Simulation summary

formula; space group; theory; B0 [GPa]
LaRh3Al2; P6/mmm, #191; r2SCAN; 146
Pd5Au4Al4; I4/m, #87; r2SCAN; 159
Ba3P3I2; Pnma, #62; r²SCAN+rVV10; 32
ScFeRu2C; P4/mmm; r2SCAN; 217
Y2PtSn2; C2/m, #12; r2SCAN; 90
NbCuGe2; P4/nmm, #129; r2SCAN; 153
IrIn2Sn; Cmcm, #63; r2SCAN; 101
BaAuGa2Sn; I4mm, #107; r2SCAN; 58